DFT (PBEsol) run on Hf3Sc2C4B [R3m, rhombohedral], on the lattice of Sc2Hf3C4N finished: average DOS within approximately ±0.2 eV of the Fermi level = 0.428 states/eV per atom
RPBE run on FeMnLaGe2 [I-4m2, tetragonal], +4.5% uniaxial strain along [110], other dimensions held finished: average DOS within approximately ±0.2 eV of the Fermi level = 1.077 states/eV per atom, spin polarization P close to the Fermi level = -10.68 %, largest atomic spin magnetic moment = 2.834 μ_B
rSCAN run on LaTe [Fm-3m], on the lattice of LaSe finished: average DOS within approximately ±0.2 eV of the Fermi level = 0.518 states/eV per atom, mean Fermi velocity ⟨v_F⟩ = 8.265 10⁵ m/s
DFT (PBE) run on SrNa4CS [P-6m2, hexagonal] finished: average DOS within approximately ±0.2 eV of the Fermi level = 0.183 states/eV per atom
DFT (PBE) run on Hg2SSe [R-3m, rhombohedral], on the lattice of Pb2SSe finished: average DOS within approximately ±0.2 eV of the Fermi level = 0.615 states/eV per atom, mean Fermi velocity ⟨v_F⟩ = 3.978 10⁵ m/s, elastic modulus C11 = 26.70 GPa, elastic modulus C12 = 13.74 GPa, elastic modulus C13 = 3.76 GPa, elastic modulus C33 = 36.69 GPa
DFT (PBE) run on Ni (nickel), -1% biaxial strain in the (111) plane finished: average DOS within approximately ±0.2 eV of the Fermi level = 1.559 states/eV per atom, mean Fermi velocity ⟨v_F⟩ = 2.968 10⁵ m/s, spin polarization P close to the Fermi level = -78.59 %, largest atomic spin magnetic moment = 0.661 μ_B, E_strain = 2.713 meV atom⁻¹, average in-plane stress (tensile positive) = -4.344 GPa [lab value: unstrained Ni (fcc, Fm-3m): ordered moment 0.6 μB (for Ni, 0 K, neutron diffraction)]
DFT-LDA run on Ba2AgAuP2 [P-6m2] (remark: doubtful) finished: average DOS within approximately ±0.2 eV of the Fermi level = 0.077 states/eV per atom
DFT (PBE) run on CSi7 [Cm, monoclinic], +1.5% biaxial strain in the (001) plane finished: average DOS within approximately ±0.2 eV of the Fermi level = 0.052 states/eV per atom
MS2 run on MoTaN2 [P-6m2, hexagonal] finished: average DOS within approximately ±0.2 eV of the Fermi level = 0.459 states/eV per atom, mean Fermi velocity ⟨v_F⟩ = 4.642 10⁵ m/s
r2SCAN meta-GGA run on TiNb2MoN4 [P3m1], +0.5% biaxial strain in the (11-20) plane finished: average DOS within approximately ±0.2 eV of the Fermi level = 0.368 states/eV per atom, E_strain = 0.983 meV atom⁻¹, average in-plane stress (tensile positive) = 3.317 GPa
DFT (PBEsol) run on Al2VTi [Pmmm, orthorhombic], on the lattice of TiVSi2 finished: average DOS within approximately ±0.2 eV of the Fermi level = 0.748 states/eV per atom, mean Fermi velocity ⟨v_F⟩ = 3.771 10⁵ m/s
DFT (PBEsol) run on LuYNi4Si4 [C2/m], +1.5% biaxial strain in the (001) plane, other dimensions held finished: average DOS within approximately ±0.2 eV of the Fermi level = 0.622 states/eV per atom, E_strain = 6.844 meV atom⁻¹, average in-plane stress (tensile positive) = 5.047 GPa
PBE+SOC run on SnZrSe3Te, free-standing 2D crystal, +1.5% biaxial strain in its plane finished: average DOS within approximately ±0.2 eV of the Fermi level = 0.198 states/eV per atom
DFT (PBE) run on NbMoS3 [P21/m], +0.75% shear strain between [001] and [010] finished: average DOS within approximately ±0.2 eV of the Fermi level = 0.360 states/eV per atom, E_strain = 0.165 meV atom⁻¹, shear stress component = 0.436 GPa
r2SCAN meta-GGA run on Ga2Pd3Ti3B [Amm2, orthorhombic], on the lattice of Ti3Ni3Ga2B finished: average DOS within approximately ±0.2 eV of the Fermi level = 0.580 states/eV per atom
rev-vdW-DF2 run on SbTaSe4 [P-6m2, hexagonal] finished: average DOS within approximately ±0.2 eV of the Fermi level = 0.680 states/eV per atom
r2SCAN meta-GGA run on V4ZrN5 [Immm, orthorhombic], +2.4% uniaxial strain along [100], other dimensions held finished: average DOS within approximately ±0.2 eV of the Fermi level = 0.688 states/eV per atom, uniaxial stress (tension positive) = 10.23 GPa
DFT (PBEsol) run on Mg4NSbI2 [I-4m2, tetragonal] (remark: doubtful) finished: average DOS within approximately ±0.2 eV of the Fermi level = 0.040 states/eV per atom
DFT (PBEsol) run on W3Nb [Cmmm, orthorhombic], +3% biaxial strain in the (001) plane, other dimensions held finished: average DOS within approximately ±0.2 eV of the Fermi level = 0.422 states/eV per atom, E_strain = 53.22 meV atom⁻¹, average in-plane stress (tensile positive) = 16.80 GPa
DFT (PBE) run on δ-Ga3Ni5, +1% uniaxial strain along [100] finished: average DOS within approximately ±0.2 eV of the Fermi level = 0.486 states/eV per atom, E_strain = 0.231 meV atom⁻¹, uniaxial stress (tension positive) = 0.906 GPa
LAK run on CoMnAs4 [P2/m, monoclinic], +2% biaxial strain in the (001) plane finished: average DOS within approximately ±0.2 eV of the Fermi level = 0.322 states/eV per atom, spin polarization P close to the Fermi level = -50.54 %, largest atomic spin magnetic moment = 2.317 μ_B
DFT-LDA run on PdPtGeSi [Pm, monoclinic] finished: average DOS within approximately ±0.2 eV of the Fermi level = 0.246 states/eV per atom
r2SCAN+rVV10 run on LaIrGe3 [I4mm], +1% biaxial strain in the (001) plane finished: average DOS within approximately ±0.2 eV of the Fermi level = 0.301 states/eV per atom
DFT-LDA run on AlCuIrCo [I-4m2, tetragonal] finished: average DOS within approximately ±0.2 eV of the Fermi level = 1.103 states/eV per atom, mean Fermi velocity ⟨v_F⟩ = 2.227 10⁵ m/s, spin polarization P close to the Fermi level = -35.01 %, largest atomic spin magnetic moment = 1.093 μ_B